r²SCAN gives the (010) surface of magnesium silicon phosphide (MgSiP₂) in Pna2₁ (top layer P, then MgSi) an outer atoms move out from slab middle (P) of 0.22 Å.